Calculated properties

| Crystal | Case | Theory | Remark | Initial-state ΔBE(Zn 1s) vs. the Zn mean in the defect-free film [eV] | Initial-state ΔBE(Zn 1s) vs. the same atom without the defect [eV] |
|---|---|---|---|---|---|
| am-InGaZnO4 | Zn atom (bonded to 4 O; 3.78 Å from the defect) at an O vacancy (charge 0; the missing O was bonded to 1 Ga and 3 Zn; nearest metals Zn at 1.7 Å, Zn at 1.8 Å, Ga at 1.8 Å, Zn at 2.6 Å and In at 3.4 Å) | r2SCAN meta-GGA | not checked against measurements; a learned potential made the glass; with the core hole its sign may differ | 0.35 | -0.09 |